Calculated properties

1. MeNH2 adsorbed on bare monoclinic HfO2(-111), coverage 0.76 per nm², intact: ωB97M-V//r2SCAN+rVV10 energy of adsorption, negative when adsorption is favorable -1.63 eV
2. enol tautomer of acetylacetone adsorbed on bare Ru(10-10), molecularly adsorbed at 1.09 per nm²: rev-vdW-DF2 (remark: the same calculation in r2SCAN+rVV10 missed its lab check) energy of adsorption, negative when adsorption is favorable -2.17 eV
3. HMe-amd adsorbed on Al-terminated Ni2Al3(10-11), HMe-amd: N,N'-dimethylacetamidine: RPBE//rev-vdW-DF2 (remark: the same calculation in rev-vdW-DF2 missed its lab check) Ead (negative = bound) -1.27 eV, ΔEf (vs. CH4(g), NH3(g), H2(g)) 4.05 eV
4. CO adsorbed on bare 4H-SiC(11-20), molecularly adsorbed at 0.93 per nm²: rev-vdW-DF2//r2SCAN+rVV10 (remark: the same calculation in r2SCAN+rVV10 missed its lab check) energy of adsorption, negative when adsorption is favorable -1.22 eV
5. RuCl4 adsorbed on the Al/Ru-terminated RuAl(110) surface: RPBE//rev-vdW-DF2 (remark: the same calculation in rev-vdW-DF2 missed its lab check) Ead (negative = bound) -4.04 eV, energy of formation from Ru(s), HCl(g) and H2(g) -2.32 eV
6. AlH(CH3)2 adsorbed on Al-terminated θ-CuAl2(001) precovered with 1.1 iPr-amd per nm², 1.83 nm² cell, iPr-amd: N,N'-diisopropylacetamidinate: rev-vdW-DF2 (remark: this method missed its lab check on clean surfaces) Ead (negative = bound) -1.55 eV
7. Ir(EtCp)(chd) adsorbed on Ir(211) precovered with 7.7 NH per nm², 1.82 nm² cell, chd: 1,3-cyclohexadiene: r2SCAN+rVV10//rev-vdW-DF2 (remark: the same calculation in rev-vdW-DF2 missed its lab check on clean surfaces; an adsorbate's ring lies on the surface, and has nearly left its metal) Ead (negative = bound) -2.68 eV
8. Si3H8 adsorbed on Si-terminated IrSi(011) (axes b < a < c) precovered with 5.1 F per nm², 1.57 nm² cell: optB88-vdW//rev-vdW-DF2 (remark: the same calculation in rev-vdW-DF2 missed its lab check on clean surfaces; an adsorbed state may be short-lived; it may split as it lands) Ead (negative = bound) -1.03 eV
9. (CH3)3CNH2(ad) on a Mo(110) slab preloaded with 2.3 acac ligands per nm², 1.75 nm² cell, acac: acetylacetonate: rev-vdW-DF2 (remark: this method missed its lab check on clean surfaces; the layer has a lower arrangement that the search missed) Ead (negative = bound) -0.91 eV
10. MeOH adsorbed on GaN(10-10), with one NH2 on each top Ga and one H on each top N, molecularly adsorbed at 1.01 per nm²: ωB97M-V//r2SCAN+rVV10 (remark: not checked against measurements) energy of adsorption, negative when adsorption is favorable -0.59 eV
11. CH3 adsorbed on Rh(111) already carrying 11.9 F adatoms per square nanometre, simulation cell of 1.01 nm² in the surface plane: r2SCAN+rVV10//rev-vdW-DF2 (remark: the same calculation in rev-vdW-DF2 missed its lab check on clean surfaces; the slab's lower magnetic state isn't used) Ead (negative = bound) -1.75 eV, change in adsorption energy relative to the clean surface (positive = weaker binding) 0.38 eV
12. Ni(PF3)4 adsorbed on Al/Ni-terminated NiAl(110) precovered with 11.0 H per nm², 1.64 nm² cell: optB88-vdW//rev-vdW-DF2 (remark: the same calculation in rev-vdW-DF2 missed its lab check on clean surfaces) Ead (negative = bound) -0.74 eV, change in adsorption energy relative to the clean surface (positive = weaker binding) -0.11 eV
13. ZnEt2 adsorbed on Ge(111), with one Cl on each top Ge atom, coverage 0.80 per nm², intact: HSE06-D3//r2SCAN+rVV10 (remark: not checked against measurements; at best metastable, as a reacted form is lower in r2SCAN+rVV10) energy of adsorption, negative when adsorption is favorable -0.42 eV
14. CH4 adsorbed on bare zinc-blende ZnS(110), coverage 0.82 per nm², intact: rev-vdW-DF2//r2SCAN+rVV10 (remark: the same calculation in r2SCAN+rVV10 missed its lab check) energy of adsorption, negative when adsorption is favorable -0.16 eV
15. CO on the (111) face of fluorinated bixbyite Y2O3 with 9.3 F/nm², molecularly adsorbed at 0.52 per nm²: RPBE-D3//r2SCAN+rVV10 (remark: not checked against measurements; one of several forms of this termination) energy of adsorption, negative when adsorption is favorable -0.24 eV
16. GaMe3 adsorbed on Si(100)-(2×1), with one Br on each dimer atom, coverage 0.85 per nm², intact: ωB97M-V//r2SCAN+rVV10 (remark: not checked against measurements; at best metastable, as a reacted form is lower in r2SCAN+rVV10) energy of adsorption, negative when adsorption is favorable -0.46 eV